- gaseous GeOBr2, name: dibromooxogermanium: ωB97X-D3(BJ) net Hirshfeld charge on the Ge atom 0.50 e, net Hirshfeld charge on the O atom -0.42 e, Hirshfeld atomic charge of each Br -0.04 e